Calculated properties

| Formula | Space group | System | Functional | Result |
|---|---|---|---|---|
| Al₄GaP₅(100) surface | Imm2 | t_film = 5.8 Å | r2SCAN | mean distance to the nearest neighbour 2.335 Å; distance between the film's outermost nuclei 4.247 Å; shortest distance between two atoms 2.314 Å |
| Al₂AsCaIn(112̄0) surface | P3m1 | t_film = 4.4 Å | PBE | mean distance to the nearest neighbour 2.684 Å; distance between the film's outermost nuclei 3.526 Å; shortest distance between two atoms 2.536 Å |
| wurtzite ZnSe | P63mc | (11-20) surface, 4.0 Å film | PBEsol | mean distance to the nearest neighbour 2.363 Å; distance between the film's outermost nuclei 2.354 Å; shortest distance between two atoms 2.363 Å |
| As₂In₃P(112̄0) surface | P3m1 | t_film = 8.5 Å | PBEsol | mean distance to the nearest neighbour 2.570 Å; distance between the film's outermost nuclei 7.057 Å; shortest distance between two atoms 2.515 Å |
| HfTiN2 | P4/mmm | (110) surface, 6.5 Å film | LDA | mean distance to the nearest neighbour 2.100 Å; distance between the film's outermost nuclei 4.472 Å; shortest distance between two atoms 1.981 Å |
| L12 Fe₃Pt(111) surface | - | t_film = 8.5 Å | PBEsol | mean distance to the nearest neighbour 2.567 Å; distance between the film's outermost nuclei 6.367 Å; shortest distance between two atoms 2.540 Å |
| Ag₃Ni₂ | - | (100) slab, roughly 8 Å in thickness, outermost Ag sites occupied by Mg | PBEsol | mean distance to the nearest neighbour 2.560 Å; height between the outermost atoms 6.178 Å; distance from a replaced site to the nearest atom of the rest of the film 2.497 Å |
| SSeW | R3m | nanosheet, number of layers: 3 | PBE+D3(BJ) | mean distance to the nearest neighbour 2.454 Å; height between the outermost atoms 15.79 Å; mean spacing of the layers 6.264 Å |
| hcp Ru | P63/mmc | (10-10) surface, 11.8 Å film | PBE | mean distance to the nearest neighbour 2.636 Å; distance between the film's outermost nuclei 9.991 Å; shortest distance between two atoms 2.616 Å |
| NbW(100) surface | Cmmm | t_film = 8.0 Å | PBEsol | mean distance to the nearest neighbour 2.667 Å; distance between the film's outermost nuclei 6.308 Å; shortest distance between two atoms 2.612 Å |
| In2Al3P2As3 | R3m | (11-20) surface, 8.1 Å film | LDA | mean distance to the nearest neighbour 2.420 Å; distance between the film's outermost nuclei 7.082 Å; shortest distance between two atoms 2.306 Å |
| Al₄As₂PSb(112̄0) surface | P3m1 | t_film = 4.1 Å | r2SCAN | mean distance to the nearest neighbour 2.384 Å; distance between the film's outermost nuclei 3.005 Å; shortest distance between two atoms 2.288 Å |